RbBiF6 (R-3), (11-20) surface, 11.7 Å film by PBEsol -> electron affinity (EA) 6.58 eV
InSb3STe5 (Cm, monoclinic), atomically thin sheet, 2 monolayers by PBEsol+D3 (remark: doubtful) -> electron affinity (EA) 4.84 eV